- intermetallic NbIr3 in #166: hybrid DFT (HSE06) electronic density of states near the Fermi level (within about 0.4 eV) 0.264 states/eV per atom, G_Hill 244.7 GPa, aggregate Young's modulus Y (VRH) 597.6 GPa, elastic stiffness c11 710.8 GPa, elastic stiffness c12 197.4 GPa, elastic stiffness c13 164.4 GPa
- delafossite PdCoO2 in R-3m, Nb substituting for Co, 25% Nb: hybrid DFT (HSE06) (remark: doubtful: the average over energy may be far from the value at the Fermi level itself, and can even change the other way) electronic density of states near the Fermi level (within about 0.4 eV) 0.121 states/eV per atom
- SnGe5C2 in P1, neutral Ge-on-C antisite (next to 4 Ge), 32-atom cell: DFT (r2SCAN) (remark: doubtful: the average over energy may be far from the value at the Fermi level itself, and can even change the other way) electronic density of states near the Fermi level (within about 0.4 eV) 0.029 states/eV per atom
- Ba2CuGa3Al4 in C222, Pb substituting for Ga (5-fold site), 1 in 9: SOGGA electronic density of states near the Fermi level (within about 0.4 eV) 0.365 states/eV per atom
- potassium sodium cadmium fluoride (K2NaCdF6) in #87, Al replacing Cd, 1 out of 4: DFT-PBEsol (remark: doubtful: the average over energy may be far from the value at the Fermi level itself, and can even change the other way) electronic density of states near the Fermi level (within about 0.4 eV) 0.517 states/eV per atom
- TaRuRh2 in P4/mmm, neutral H interstitial, 32-atom cell: r²SCAN+SOC electronic density of states near the Fermi level (within about 0.4 eV) 0.677 states/eV per atom
- W4NbCN4 in #156, As replacing N (site 2 of 4), 1 out of 16: r²SCAN+D3(BJ)-ATM electronic density of states near the Fermi level (within about 0.4 eV) 0.285 states/eV per atom
- CaNiN (calcium nickel nitride) in #131, B replacing N, 1 out of 8: hybrid DFT (HSE06) electronic density of states near the Fermi level (within about 0.4 eV) 0.292 states/eV per atom
- intermetallic ScRhCoIn in #216, Ag replacing In, 1 out of 8: hybrid DFT (HSE06) electronic density of states near the Fermi level (within about 0.4 eV) 0.209 states/eV per atom
- post-perovskite calcium ruthenium trioxide, Pt replacing Ru, 1 out of 6: rVV10 electronic density of states near the Fermi level (within about 0.4 eV) 0.636 states/eV per atom
- Ti6PdSn in Pm-3, neutral Sn-on-Ti antisite, 32-atom cell: DFT (r2SCAN) electronic density of states near the Fermi level (within about 0.4 eV) 1.077 states/eV per atom
- niobium manganese arsenide (NbMnAs) in #189, neutral Mn antisite on the As site (next to 3 Mn and 6 Nb), periodic cell with 27 atoms: DFT-PBEsol (remark: not the ground state) electronic density of states near the Fermi level (within about 0.4 eV) 0.869 states/eV per atom, degree of spin polarisation around EF 1.79 %, net μ_spin per cell 11.16 μ_B, largest local magnetic moment (spin contribution) 1.435 μ_B